When CuAsTe (space group P21/c, monoclinic) is calculated with rev-vdW-DF2, the magnetic moment is 0.00 μB per atom. We ran r2SCAN+rVV10 on La2Cu2Br (space group P-6m2) and found that its magnetic moment is 0.00 μB per atom. When LuOCl (space group R-3m, rhombohedral) is calculated with DFT-r2SCAN, the volume is 18.8 Å³ per atom. When Ag2Al (space group Pnma, orthorhombic) is calculated with a learned potential, at 300 K with vibrations, on a structure that the potential relaxed and DFT didn't, the volume at 300 K with vibrations by a learned potential is 16.47 Å³ per atom. We ran r2SCAN+rVV10 on Mg3Ga2As4 (space group P-3m1) and found that its density is 4.20 g/cm³, its cohesive energy is 3.05 eV/atom and its states at Fermi level is 0.172 per eV per atom. When W3SiP2 (space group P-62m, hexagonal) is calculated with DFT-r2SCAN, the volume is 14.6 Å³ per atom. When K2CdI4 (space group P21, monoclinic) is calculated with DFT-r2SCAN, the magnetic moment is 0.00 μB per atom. We ran Boltzmann equation in PET-MAD, on a structure that the potential relaxed and DFT didn't on CsLi2Sb (space group Pmmn, orthorhombic) (temperature: 300) and found that its mean lattice thermal conductivity at 300 K by the Boltzmann equation in a learned potential is 1.16 W/(m K), its lattice thermal conductivity in its best direction at 300 K by the Boltzmann equation in a learned potential is 1.86 W/(m K), its lattice thermal conductivity in its worst direction at 300 K by the Boltzmann equation in a learned potential is 0.48 W/(m K), its ratio of the best direction's lattice thermal conductivity to the worst's at 300 K by the Boltzmann equation in a learned potential is 3.88, its mean lattice thermal conductivity with one isotope of each element at 300 K by the Boltzmann equation in a learned potential is 1.18 W/(m K) and its mean width of the phonons, as a share of their frequency, at 300 K by the Boltzmann equation in a learned potential is 4.0 %. We ran DFT-HSE06 on Y2Ti3WO12 (space group P21/c) and found that its calculated band gap with spin-orbit coupling is 4.25 eV. We ran r2SCAN+rVV10 on Zr4N5 (space group C2/m, monoclinic) and found that its volume is 13.1 Å³ per atom. We ran DFT-r2SCAN on V4MoO13 (space group P1, triclinic) and found that its static dielectric constant is 20.1. We ran DFT-r2SCAN on Heusler Ni2MnSi and found that its formation energy is -0.44 eV per atom. We ran rev-vdW-DF2 on KPtSc2Te6 (space group R-3m) and found that its formation energy is -0.93 eV per atom. We ran r2SCAN+rVV10 on rhombohedral perovskite CsGeI3 and found that its hole mass in the heaviest direction is 0.15 mₑ, its holes' distance to the next band at their edge is 1.37 eV, its electrons' least distance to the next band, among the states near their edge is 0.22 eV and its holes' least distance to the next band, among the states near their edge is 1.27 eV. When Zr4Cu3 (space group P6/mmm, hexagonal) is calculated with anisotropic Eliashberg theory in PBEsol, the superconducting temperature by anisotropic Eliashberg theory is 16.7 K. We ran r2SCAN+rVV10, from the Fermi surface on MoPo2Se2 (space group P-6m2, hexagonal) and found that its mean plasma frequency is 6.43 eV.